Computed values

Calculations on CsBiF6 [R-3] with SevenNet-l3i5 (machine-learned potential) yield an enthalpy of formation of -2.28 eV/atom.